Calculated properties

metathesis reaction VOCl3 + SiH2I2 → VOCl2I + SiH2ClI in the gas phase by r2SCAN-D4//ωB97X-D3(BJ) (remark: not checked against measurements) -> reaction enthalpy at 298 K -12.3 kJ/mol
reaction Ir(hfac)(CO)2 + HCOOH → Ir(HCOO)(CO)2 + Hhfac in the gas phase, Hhfac: hexafluoroacetylacetone (enol), hfac: hexafluoroacetylacetonate by r2SCAN-D4//ωB97X-D3(BJ) (remark: the same calculation in ωB97M-V missed its lab check on transition metals' reaction enthalpies) -> reaction enthalpy at 298 K 54.0 kJ/mol
gas-phase reaction PtO2 → PtO + O by CCSD(T)//PBE0-D3(BJ) (remark: not checked against measurements; a large T1 diagnostic; the program warned about an electronic state) -> reaction enthalpy at 298 K 487.6 kJ/mol
metathesis reaction Nb(CH3)2F3 + Al(CH3)3 → Nb(CH3)3F2 + Al(CH3)2F in the gas phase by CCSD(T)//ωB97X-D3(BJ) (remark: not checked against measurements) -> reaction enthalpy at 298 K -30.5 kJ/mol